DFT results

amorphous InGaZnO_x (In/Ga/Zn molar ratio 2/2/1), O atom (of a hydroxyl; neighbours Zn at 1.99 Å (which has 4 O), In at 2.15 Å (6 O); H at 0.986 Å; 0.99 Å from the defect) at interstitial H (charge +1; as a hydroxyl; nearest metals Zn at 2.3 Å, Zn at 2.5 Å, In at 2.7 Å, Ga at 2.9 Å and Ga at 3.0 Å)
functional: r2SCAN
remark: such values missed their lab check; a learned potential made the glass; includes a lasting rearrangement of the glass
¹⁷O C_Q: -5.11 MHz
asymmetry parameter of the nuclear quadrupole interaction: 0.37

chlorine solute at the Σ11[1-10](113) symmetrical tilt grain boundary in face-centered cubic iridium, one solute atom per 0.86 nm²
functional: r2SCAN
remark: only its sign was checked against measurements
Rice-Wang ΔW_sep per solute, no solute migration to a better surface site after cleavage (< 0 embrittling): -5.25 eV
W_sep(segregated) − W_sep(clean), as-cleaved solute position: -0.98 J/m2

a-InGaZnO4 at a low density of 5.24 g/cm³, O atom (bonded to 1 Ga and 3 Zn; 3.07 Å from the defect) at an O vacancy holding one H (charge +1; as H on metal; the missing O was bonded to 1 Ga and 2 Zn; nearest metals Ga at 1.6 Å, Zn at 2.0 Å, Zn at 2.1 Å, Zn at 3.4 Å and Ga at 3.6 Å)
functional: r2SCAN
remark: not checked against measurements; a learned potential made the glass; without the cell's charged background, about 0.2 eV higher per unit of positive charge; with the core hole its sign may differ
initial-state O 1s binding energy relative to the average for oxygen in the defect-free film: 0.41 eV
O 1s binding energy shift in the initial-state approximation, relative to the same atom without the defect: 0.13 eV

GaCl3/α-Al2O3(0001) adsorption system, fluorinated surface with 15.3 bridging fluorine atoms/nm², coverage 0.73 per nm², intact
functional: RPBE-D3//r²SCAN+rVV10
remark: not checked against measurements; counts from the monomer, though the vapour can be largely dimers
energy of adsorption, negative when adsorption is favorable: -0.37 eV